DFT results

When cubic BAs (F-43m, No. 216) (relaxed [100] tensile loading at a fixed hydrostatic pressure of −2 GPa, stress and strain measured from equilibrium at that pressure) is calculated with r²SCAN, the tensile Cauchy stress σ at a strain of 30% is 49.3 GPa, the tensile Cauchy stress σ at a strain of 32.5% is 49.4 GPa, the tensile Cauchy stress σ at a strain of 35% is 48.9 GPa and the tensile Cauchy stress σ at a strain of 37.5% is 47.9 GPa.
When an ordered monolayer of the silanetriol C6H3F5O3Si (O-H* + R-Si(OH)3 → O-Si(OH)2R* + H2O, R = pentafluorophenyl) on α-quartz SiO2(0001) with 9.7 geminal silanols per nm² (2.44 molecules per nm², 1 per cell) is calculated with rev-vdW-DF2 (remark: the silanes aren't cross-linked), the average number of bonds formed with the substrate is 1 per molecule and the molecule–substrate bond length d(Si–O) is 1.63 angstrom.
When a Ga atom (bonded to 4 O; 3.83 Å from the defect) at an O vacancy with one H 2.2 Å away (charge -1; as H on metal; the missing O was bonded to 3 Ga; the metals nearest to the vacant site are Ga at 1.5 Å, Ga at 1.6 Å, Ga at 2.2 Å, In at 3.2 Å and Ga at 3.4 Å) in non-crystalline In-Ga oxide of metal composition In:Ga = 1:5 is calculated with r²SCAN (remark: not checked against measurements; a learned potential made the glass; metals trap two of the electrons, and in HSE06 such forms are almost never as stable as charge +1; without the cell's charged background, about 0.2 eV higher per unit of positive charge; with the core hole its sign may differ), the initial-state ΔBE(Ga 1s) vs. the Ga mean in the defect-free film is 0.41 eV and the Ga 1s binding energy shift in the initial-state approximation, relative to the same atom without the defect is -0.17 eV.
When a nearest-neighbor C_Si–In_Si pair in diamond cubic Si (charge 0, spin 1/2, about Cs symmetry, nucleus: Si with 4 Si at 2.34 to 2.36 Å, 3.77 Å from the atom with the most spin, mean of 2 alike) is calculated with HSE06 (remark: the cell is far too small for this state; the isotropic part lacks core polarization), the ²⁹Si principal hyperfine coupling constant (smallest in magnitude) is 0.01 MHz, the median-magnitude eigenvalue of A(²⁹Si) is 0.07 MHz and the largest-magnitude principal value of the ²⁹Si hyperfine tensor is -7.40 MHz.
When a Si dangling bond (backed by three Si, a centre of the Pb family) near the interface of SiO2 on (001)-oriented Si (structure model 3) (0.9 Å into the Si from interface 1, total charge 0, reaction: Si-H + HCl → Si-Cl + H2) is calculated with HSE06 (remark: one path at one site in one model; not checked against measurements), the forward energy barrier is 0.95 eV, the reverse reaction barrier is 1.68 eV and the energy of reaction (final minus initial state) is -0.73 eV.
We ran r²SCAN on Sb on Ti's site in TiSi (Pnma) (remark: not checked against measurements) and found that its dissolution energy of Sb with elemental bulk Sb and Ti as reference states is 5.39 eV.
We ran RPBE on a lone Au atom adsorbed on Ti(0001) with both in-plane lattice constants expanded by 3% (remark: not checked against measurements) and found that its lowest hopping diffusion barrier is 0.111 eV.
We ran r²SCAN on r²SCAN+rVV10 geometries on a Pca2_1 Hf0.5Zr0.5O2 (001) slab in vacuum (6 cation layers) (c polar axis, Hf and Zr ordered in alternate planes, 1×2 lateral cell, 2 pairs of OH⁻ (positive face) and H⁺ (negative face), 1 Mg at Hf sites plus 1 O vacancy per 53 Å² cell, dopants in the innermost layers) (remark: not checked against measurements; the doped film is only metastable; includes a rearrangement of a face; sensitive to the arrangement of H; its sign can depend on which middle layer the dopants took) and found that its vacuum-level offset of the doped film minus that of the undoped film (positively polarized surface relative to negatively polarized surface) is -0.37 eV.
We ran HSE06 on vanadium at the Si position in 3C-SiC (3C, -1 charge state, spin-1, nearly tetrahedral (Td) symmetry) and found that its total carbon spin population is 0.01 electrons, its total silicon spin population is 0.13 electrons and its total vanadium spin population is 1.87 electrons.
When a nearest-neighbor C_B–C_N pair in hexagonal BN (expt. lattice, defect charge -1, total spin 1/2, symmetry ≈ C2v) is calculated with r²SCAN on HSE06 geometries, the total boron spin population is 0.53 electrons, the total carbon spin population is 0.42 electrons and the total nitrogen spin population is 0.05 electrons.
When an O atom (neighbours Zn at 1.86 Å (which has 4 O), Zn at 1.87 Å (4 O), Zn at 1.93 Å (4 O)) in amorphous phase of In-Ga-Zn-O with 1:3:6 cation stoichiometry (pristine structure from quench run 8, 1 eV line broadening, absolute energy scale set by the measured peak of ZnO) is calculated with r²SCAN with half a core hole (remark: such values missed their lab check; a learned potential made the glass), the X-ray absorption onset E_onset at the O K edge (0.25 Mb criterion) is 531.73 eV, the O K-edge XAS intensity-weighted average energy (IWAE, 528–548 eV) is 538.91 eV, the position of the 1st of 2 absorption peaks at the O K edge is 534.9 eV and the O K-edge NEXAFS peak energy (2nd peak out of 2) is 542.7 eV.
When the V_Rh–I complex in orthorhombic RhSi (Pnma, No. 62) (5 Rh and 5 Si around I, one Si hop giving V_Si + Si_Rh, vacancy E_f included, I uptake from HI with H2 evolution, removed Rh relative to its elemental phase) is calculated with r²SCAN+rVV10 on rescaled r²SCAN geometries (remark: not checked against measurements), the solution energy without ZPE correction is 6.06 eV and the ΔE_sol (with r2SCAN ZPE correction) is 6.09 eV.
We ran r²SCAN on r²SCAN+rVV10 geometries on an F atom (bonded to 2 Cu of the surface; one of 2 alike) of reacted F2 (split into 2 × F (on Cu)) on clean Cu(100) (areal coverage of 0.99 per square nanometer) (remark: other products may be lower) and found that its F Bader charge (ground state) is -0.70 e, its Bader charge of F with the core hole (hole charge included) is -0.04 e and its screening electrons gained by the adsorbate with the core hole (Bader count, which overstates charge transfer) is 0.37.
When polar orthorhombic (Pca21) Hf0.5Zr0.5O2 with Sc on 12.5% of the cation sites and compensating vacancies on 3.12% of the O sites (clamped to the polar phase's (111) plane at -2% biaxial strain, in its own lowest orientation, one quasi-random Hf14Zr14Sc4O62 cell) is calculated with PBEsol (remark: not checked against measurements; the polar phase is strongly distorted; the best-oriented polar phase is strongly distorted), the film energy relative to the polar orthorhombic phase (Pca2_1) film is -0.3 meV per formula unit.
When the gas-phase abstraction Rh(acac)3 + CH3 → Rh(CH3C(O)CHC(CH2)O)(acac)2 + CH4 (acac: acetylacetonate) is calculated with ωB97X-D3(BJ), the Hirshfeld charge of Rh in the first product is 0.56 e, the r_C–H (new bond in product 2) is 1.10 angstrom, the Mayer bond order (MBO) of the newly formed C–H bond in the second product is 1.00 and the Hirshfeld charge at the C center of the second product is -0.17 e.
When an O atom (bonded to 1 In and 3 Zn; 3.97 Å from the defect) at interstitial H (charge -1; as a hydroxyl; nearest metals Zn at 2.4 Å, Zn at 2.4 Å, In at 2.6 Å, Zn at 2.7 Å and In at 2.9 Å) in non-crystalline In-Zn oxide of metal composition In:Zn = 1:5 is calculated with LAK on r²SCAN geometries (remark: such values missed their lab check; a learned potential made the glass; it may ionize in a larger cell; metals trap two of the electrons, and in HSE06 such forms are almost never as stable as charge +1), the ¹⁷O C_Q is 2.04 MHz.
We ran PBEsol on polar orthorhombic (Pca21) HfO2 with Eu on 12.5% of the cation sites and compensating vacancies on 3.12% of the O sites (fully relaxed at zero stress, one Hf28Eu4O62 special quasirandom structure, uniform switching path that exchanges the polar and spacer layers) (remark: the same calculation in r2SCAN+rVV10 missed its lab check; real films switch at far lower fields) and found that its intrinsic coercive field from the maximum slope of the switching path, forward is 9.2 MV/cm and its intrinsic coercive field from the maximum slope of the switching path, backward is 1.7 MV/cm.
When the point defect Hf_In in cubic ordered In0.25Al0.75As (P-43m, No. 215) (chemically ordered alloy) is calculated with r²SCAN with HSE06 band edges + a polaron self-interaction correction (remark: spin-orbit coupling matters here, and is left out; less sure for a partly filled d or f shell; this method missed its lab check), the transition level ε(+/0) measured from the VBM is 1.64 eV and the transition level ε(+/0) measured down from the CBM is 0.51 eV.
When the polar Pca2₁ phase of HfO2 with 6.25 cat.% La and H on 3.12% of anion sites (unstressed, disorder represented by a single Hf30La2O62H2 quasirandom cell) is calculated with HSE06, the ⟨ε^S⟩, static relative permittivity is 21.2, the long-axis (a) static dielectric constant, strain-clamped is 18.7, the static dielectric constant along b at fixed strain is 22.5 and the ε33^S (static, polar axis c) is 22.4.
We ran PBEsol on rescaled r²SCAN geometries on an additional Cl atom in a-W2C (in one cell, at the highest saddle of the easiest endless path, with nearby atoms W 2.38, W 2.39, W 2.41, W 2.43, C 2.55, C 2.55, C 2.60, W 2.82 Å away, without zero-point energy) (remark: not checked against measurements; a most stable site has a host atom moved to another place, and a lower one may have been missed; for H in metallic glasses such barriers are mostly above the measured ones; a learned potential made the glass) and found that its activation energy for diffusion is 3.33 eV.
When an In atom (bonded to 6 O; 3.08 Å from the defect) at interstitial H (charge -1; as a hydroxyl; nearest metals In at 2.6 Å, In at 2.7 Å, In at 2.7 Å, In at 3.0 Å and In at 3.1 Å) in amorphous phase of In-Ga-Zn-O with 4:1:1 cation stoichiometry is calculated with LAK on r²SCAN geometries (remark: such values missed their lab check, which had only other elements; a learned potential made the glass; it may ionize in a larger cell; metals trap two of the electrons, and in HSE06 such forms are almost never as stable as charge +1), the ¹¹⁵In NQCC (C_Q) is 86 MHz.
We ran transition-state theory on ωB97M-V//r²SCAN+rVV10 on the reaction PH3(g) → PH2* + H* (dissociative adsorption; PH2 goes to the Ga atom and H to the N atom) at two bonded surface atoms (bare Ga and bare N) on clean GaN(10-10) (1.32 nm² cell) (remark: r2SCAN+rVV10 missed its lab check on barriers) and found that its log10 of the number of barrier crossings per second per free site from the gas at 1 Torr, 700 °C is 2.4, its log10 of the number of barrier crossings per second per free site from the gas at 1 Torr, 900 °C is 2.6, its log10 of the number of barrier crossings per second per free site from the gas at 1 Torr, 1100 °C is 2.7, its common logarithm of the rate constant in s⁻¹ for the adsorbed reactant to cross the barrier at 700 °C is 8.2, its common logarithm of the rate constant in s⁻¹ for the adsorbed reactant to cross the barrier at 900 °C is 9.1 and its common logarithm of the rate constant in s⁻¹ for the adsorbed reactant to cross the barrier at 1100 °C is 9.7.
When a Ga atom (with a share of the trapped electrons; neighbours O at 1.84, 1.88 and 1.92 Å; nearest metal Zn at 2.53 Å; 1.54 Å from the defect) at an O vacancy (charge 0; the missing O was bonded to 2 Ga and 2 Zn; nearest metals Ga at 1.5 Å, Zn at 1.5 Å, Ga at 1.9 Å, Zn at 2.9 Å and Ga at 3.5 Å) in non-crystalline Ga-Zn oxide of metal composition Ga:Zn = 1:2 is calculated with HSE06 ΔSCF on r²SCAN geometries (remark: not checked against measurements; a learned potential made the glass), the EB(Ga 2p) − ⟨EB(Ga 2p, defect-free film)⟩ is -0.66 eV.
When rutile GeO2 (P42/mnm) with Ta at 4.17% of the Ge positions and a dopant density of 1.5 × 10²¹ /cm³ (neutral dopants in a periodic supercell, undoped r2SCAN lattice parameters, without SOC) is calculated with HSE06 on r²SCAN geometries (remark: not checked against measurements), the centroid of the second-lowest minority-spin Ta d band in the conduction band, measured from the valence band maximum is 6.91 eV, the E_min − E_VBM of the second-lowest minority-spin Ta d level in the conduction band is 6.82 eV, the second-lowest minority-spin Ta-d level in the conduction band, top edge vs. VBM is 6.97 eV, the occupation of the second-lowest minority-spin Ta d level in the CB is 0.0 % and the Ta-projected weight of the second-lowest minority-spin Ta d level in the conduction band is 72 %.
When Mg_In substitutional defect at a 90° Shockley partial with In core in cubic InP (F-43m, No. 216) (Burgers vector 1/6⟨112⟩, line along ⟨110⟩, glide plane (111), core structure: glide set, with the double-period reconstruction, one defect per 16.7 Å of line) is calculated with HSE06 on r²SCAN geometries (remark: the same calculation in r2SCAN missed its lab check in Si; includes the potential of a charged line, which depends on the cell), the binding energy to the dislocation, positive if they attract, Fermi level 64% of the way up the gap, charge +1 at the core and -1 in the bulk is 0.50 eV and the segregation energy to the dislocation for charge state -1, sign chosen so that positive means attraction is 0.00 eV.
When the third transition state in the aqueous oxidation of the Si-Si bond of Si(SiH3)F2-SiH3 (a cluster model of silicon) by H2O2 (1 further explicit water, etchant at 1 mol/L, multistep oxidation; at this point: Si-O forms, Si-Si breaks, O-O breaks and H transfer) is calculated with ωB97M-V/SMD//B3LYP-D4 (remark: a structure keeps a stray imaginary mode), the Si(central)–Si(leaving) Wiberg index is 0.81, the IAO partial charge of the central Si is 1.23 e and the IAO charge on the leaving Si is 0.33 e.
We ran HSE06 ΔSCF on r²SCAN+rVV10 geometries on a C atom (bonded to 3 F and C; one of 2 alike) of intact adsorbed hexafluoroacetylacetone (enol) on hydroxyl-terminated wurtzite ZnO(0001) with bridging OH at a surface density of 5.6 nm⁻² (areal coverage of 0.92 per square nanometer) (remark: its lab check passed, but had no case like this; the slab has an unscreened polarization field; the slab's own field lowers the top's lines by roughly 0.2 eV against the substrate's; a bond of the surface opens) and found that its C 1s core-level binding energy (CLBE, from the surface's pre-adsorption vacuum level, aligned to one measured peak) is 295.43 eV.
We ran PBEsol on gallium-doped Hf0.5Zr0.5O2, monoclinic P21/c polymorph, 12.5% cation-site substitution, 3.12% of O sites vacant as compensation (-2% biaxial strain relative to the polar phase's (001) plane, lowest-energy orientation for this phase, one Hf14Zr14Ga4O62 SQS cell) (remark: not checked against measurements) and found that its film energy relative to the polar orthorhombic phase (Pca2_1) film is -49.0 meV per formula unit.
We ran HSE06 ΔSCF on r²SCAN geometries on an In atom (neighbours O at 2.07, 2.08, 2.17, 2.23 and 2.24 Å; nearest metal Zn at 3.08 Å; 3.94 Å from the defect) at an O vacancy (charge +2; the missing O was bonded to 3 In and 1 Zn; nearest metals In at 2.0 Å, Zn at 2.3 Å, In at 2.4 Å, In at 2.7 Å and In at 3.5 Å) in non-crystalline In-Zn oxide of metal composition In:Zn = 1:3 (remark: not checked against measurements; a learned potential made the glass; includes a lasting rearrangement of the glass; without the cell's charged background, about 0.2 eV higher per unit of positive charge) and found that its EB(In 3d) − ⟨EB(In 3d, defect-free film)⟩ is -0.04 eV.
When the gas-phase reaction PtH3F3 + H2 → PtH4F2 + HF is calculated with ωB97X-D3(BJ) (remark: a species has a lower, rearranged form; a species is a high-lying triplet, not what would really form), the ΔrS(298 K, 1 bar) is 27.1 J/(mol K) and the ZPE contribution to the enthalpy of reaction is 4.4 kJ/mol.
We ran PBEsol on the band of the scissor of NH2 bonded to Si (3 modes per cell) at the reacting site after the step N-H* + Hf(MeCp)2Me(OMe) → N-Hf(MeCp)2(OMe)* + CH4 on β-Si3N4(0001) functionalized with NH2 at 6.0/nm² and NH at 6.0/nm² (simulation cell of 1.5 nm²) (remark: not checked against measurements; the product may have lower forms; rough, from few k-points) and found that its IR band intensity per simulation cell (sum over both field directions parallel to the surface) is 18 km/mol.
When a Ga vacancy with added 3 H near the interface of Al2O3 on As-terminated In0.5Ga0.5As(001) (depth 5.4 Å in the In0.5Ga0.5As, upper As-terminated (001) face against Al2O3, interface 1) is calculated with r²SCAN (remark: one site in one model; the defect moves or rebonds away from this site; not checked against measurements), the binding energy (positive if bound) relative to 3 separate atoms of interstitial H 9.1 Å into the In0.5Ga0.5As (Fermi level at the VBM of In0.5Ga0.5As) is 3.29 eV, the binding energy (positive if bound) relative to 3 separate atoms of interstitial H 9.1 Å into the In0.5Ga0.5As (Fermi level at mid-gap of In0.5Ga0.5As) is 3.68 eV and the binding energy (positive if bound) relative to 3 separate atoms of interstitial H 9.1 Å into the In0.5Ga0.5As (Fermi level at the CBM of In0.5Ga0.5As) is 4.06 eV.